Hf3ZrSe8 (space group Pmm2) by PBE0@PBE -> calculated band gap E_g 1.7 eV
In3Ga5TeSe7 (space group Cm), +2.4% biaxial strain in (100), no Poisson relaxation by PBE+D4 (remark: doubtful: the gap is so narrow that the bands may be crossed or inverted) -> calculated band gap E_g 0.1 eV
tetragonal PbTiO3 by r2SCAN meta-GGA -> calculated band gap E_g 2.0 eV
NbSi4C3Ge2 (space group P3m1) by DFT-LDA -> calculated band gap E_g 0.0 eV